Computed values

aqueous binding of CO3²⁻ to [Co(H2O)6]²⁺ yielding [Co(CO3)(H2O)4] + 2 H2O, ligand, in any protonation state: carbonate; r2SCAN-D4/SMD//B3LYP-D4 with no outer waters (remark: the same calculation in ωB97M-V/SMD missed its lab check; the method's mean absolute error on like measurements is 8.8 log units); log10 of the binding constant at 25 °C 17.9
ligand exchange reaction [AlF2(H2O)4]⁺ + F⁻ → [AlF3(H2O)3] + H2O in water; r2SCAN-D4/SMD//B3LYP-D4 with 12 explicit outer waters (remark: the same calculation in ωB97M-V/SMD missed its lab check; the method's mean absolute error on like measurements is 1.9 log units); log10 of the binding constant at 25 °C 3.8
aqueous ligand substitution [InCl5(H2O)]²⁻ + Cl⁻ → [InCl6]³⁻ + H2O; ωB97M-V/SMD//B3LYP-D4 with 12 explicit outer waters (remark: this method missed its lab check; the method's mean absolute error on like measurements is 1.8 log units); log10 of the binding constant at 25 °C -3.9; standard Gibbs energy of reaction at 25 °C 22.5 kJ/mol
[Fe(H2O)6]^3+ + C3H6NO2^- <=> [Fe(C3H7NO2)(OH)(H2O)4]^2+ + H2O (aqueous), ligand, in any protonation state: β-alaninate; PBE0-D3(BJ)/SMD//B3LYP-D4 with 12 explicit outer waters (remark: the same calculation in ωB97M-V/SMD missed its lab check; the method's mean absolute error on like measurements is 2.2 log units); log10 of the binding constant at 25 °C 11.5
[Fe(H2O)6]^3+ + C6H5O^- <=> [Fe(C6H5O)(H2O)5]^2+ + H2O (aqueous), ligand, in any protonation state: phenolate; ωB97M-V/SMD//B3LYP-D4 with 12 explicit outer waters (remark: this method missed its lab check; the method's mean absolute error on like measurements is 1.8 log units; a ligand is largely a radical, so the oxidation state is only formal); log10 of the binding constant at 25 °C 5.3; standard Gibbs energy of reaction at 25 °C -30.5 kJ/mol
[Al(H2O)6]^3+ + H3SiO4^- <=> [Al(H3SiO4)(H2O)5]^2+ + H2O (aqueous), ligand, in any protonation state: silicate; PBE0-D3(BJ)/SMD//B3LYP-D4 with 12 explicit outer waters (remark: the same calculation in ωB97M-V/SMD missed its lab check; the method's mean absolute error on like measurements is 2.2 log units); log10 of the binding constant at 25 °C 4.3
the aqueous equilibrium [Zn(H2O)6]²⁺ + C6H5O⁻ ⇌ [Zn(C6H5O)(H2O)5]⁺ + H2O, ligand, in any protonation state: phenolate; PBE0-D3(BJ)/SMD//B3LYP-D4 with no outer waters (remark: the same calculation in ωB97M-V/SMD missed its lab check; the method's mean absolute error on like measurements is 8.8 log units); log10 of the binding constant at 25 °C 8.0
complexation equilibrium [Bi(H2O2)(OH)(H2O)4]²⁺ + HO2⁻ ⇌ [Bi(HO2)2(H2O)4]⁺ + H2O in water, ligand, in any protonation state: peroxide; ωB97M-V/SMD//B3LYP-D4 with 12 explicit outer waters plus a DLPNO-CCSD(T) correction found without them (remark: the same calculation in ωB97M-V/SMD missed its lab check; the method's mean absolute error on like measurements is 2.3 log units); log10 of the binding constant at 25 °C 9.7
[Cu(H2O)6]²⁺(aq) + CH4N2O(aq) ⇌ [Cu(CH4N2O)(H2O)5]²⁺(aq) + H2O, ligand, in any protonation state: urea; r2SCAN-D4/SMD//B3LYP-D4 with 12 explicit outer waters (remark: the same calculation in ωB97M-V/SMD missed its lab check; the method's mean absolute error on like measurements is 1.9 log units); log10 of the binding constant at 25 °C 0.4
the aqueous equilibrium [Sn(H2O)5]²⁺ + C6H5N3 ⇌ [Sn(C6H5N3)(H2O)3]²⁺ + 2 H2O, ligand, in any protonation state: benzotriazole; r2SCAN-D4/SMD//B3LYP-D4 with no outer waters (remark: the same calculation in ωB97M-V/SMD missed its lab check; the method's mean absolute error on like measurements is 8.8 log units); log10 of the binding constant at 25 °C -0.8
the aqueous equilibrium [Cu(H2O)6]²⁺ + C4H4O4²⁻ ⇌ [Cu(C4H4O4)(H2O)5] + H2O, ligand, in any protonation state: succinate; LC-ωPBE-D3(BJ)/SMD//B3LYP-D4 with no outer waters (remark: the same calculation in ωB97M-V/SMD missed its lab check; the method's mean absolute error on like measurements is 8.8 log units); log10 of the binding constant at 25 °C 15.1
complexation reaction [RuF4(H2O)2] + F⁻ ⇌ [RuF5(H2O)]⁻ + H2O in aqueous solution; LC-ωPBE-D3(BJ)/SMD//B3LYP-D4 with no outer waters (remark: the same calculation in ωB97M-V/SMD missed its lab check; the method's mean absolute error on like measurements is 8.8 log units); log10 of the binding constant at 25 °C 15.9